Computed values

DFT-r2SCAN predicts that In3Ga9Sn2 (Immm) has an absorptive part of the interband relative permittivity at 3 eV of 9.5 and an absorptive part of the interband relative permittivity at 5 eV of 1.7.
DFT-r2SCAN predicts that Mg3Ag12In (P4/mmm, tetragonal) has an absorptive part of the interband relative permittivity at 0.5 eV of 67, an absorptive part of the interband relative permittivity at 0.75 eV of 18, an absorptive part of the interband relative permittivity at 1 eV of 7.0, an absorptive part of the interband relative permittivity at 1.25 eV of 3.5, an absorptive part of the interband relative permittivity at 1.5 eV of 2.2 and an absorptive part of the interband relative permittivity at 2 eV of 2.4.
DFT-r2SCAN predicts that PrCr2Si2C (P4/mmm, tetragonal) has an absorptive part of the interband relative permittivity at 3 eV of 15 and an absorptive part of the interband relative permittivity at 5 eV of 11.
DFT-r2SCAN gives CaLaAgAl (F-43m, cubic) an absorptive part of the interband relative permittivity at 0.5 eV of 36, an absorptive part of the interband relative permittivity at 0.75 eV of 29, an absorptive part of the interband relative permittivity at 1 eV of 23, an absorptive part of the interband relative permittivity at 1.25 eV of 17, an absorptive part of the interband relative permittivity at 1.5 eV of 16 and an absorptive part of the interband relative permittivity at 2 eV of 20.
DFT-r2SCAN gives La2PtAl6Si4 (R-3m, rhombohedral) an absorptive part of the interband relative permittivity at 3 eV of 16 and an absorptive part of the interband relative permittivity at 5 eV of 10.
DFT-r2SCAN gives BaAgIn3 (Cmcm) an absorptive part of the interband relative permittivity at 0.5 eV of 52, an absorptive part of the interband relative permittivity at 0.75 eV of 40, an absorptive part of the interband relative permittivity at 1 eV of 27, an absorptive part of the interband relative permittivity at 1.25 eV of 22, an absorptive part of the interband relative permittivity at 1.5 eV of 21 and an absorptive part of the interband relative permittivity at 2 eV of 14.
DFT-r2SCAN gives YSc3S4 (Cmmm, orthorhombic) an absorptive part of the interband relative permittivity at 3 eV of 1.2 and an absorptive part of the interband relative permittivity at 5 eV of 4.4.
DFT-r2SCAN predicts that MgRu2Al3 (P4/mmm, tetragonal) has an absorptive part of the interband relative permittivity at 3 eV of 17 and an absorptive part of the interband relative permittivity at 5 eV of 7.9.
DFT-r2SCAN gives RhAl7 (Fm-3m, cubic) an absorptive part of the interband relative permittivity at 0.5 eV of 145, an absorptive part of the interband relative permittivity at 0.75 eV of 98, an absorptive part of the interband relative permittivity at 1 eV of 70, an absorptive part of the interband relative permittivity at 1.25 eV of 52, an absorptive part of the interband relative permittivity at 1.5 eV of 39 and an absorptive part of the interband relative permittivity at 2 eV of 28.
DFT-r2SCAN predicts that SrMg2Pt2 (I4/mmm) has an absorptive part of the interband relative permittivity at 0.5 eV of 31, an absorptive part of the interband relative permittivity at 0.75 eV of 26, an absorptive part of the interband relative permittivity at 1 eV of 17, an absorptive part of the interband relative permittivity at 1.25 eV of 12, an absorptive part of the interband relative permittivity at 1.5 eV of 9.7 and an absorptive part of the interband relative permittivity at 2 eV of 14.
DFT-r2SCAN gives Li5MgAu6 (P2/m, monoclinic) an absorptive part of the interband relative permittivity at 3 eV of 4.5 and an absorptive part of the interband relative permittivity at 5 eV of 2.9.
DFT-r2SCAN predicts that Rh3PtZn4 (P4/mmm, tetragonal) has an absorptive part of the interband relative permittivity at 0.5 eV of 53, an absorptive part of the interband relative permittivity at 0.75 eV of 24, an absorptive part of the interband relative permittivity at 1 eV of 18, an absorptive part of the interband relative permittivity at 1.25 eV of 17, an absorptive part of the interband relative permittivity at 1.5 eV of 15 and an absorptive part of the interband relative permittivity at 2 eV of 16.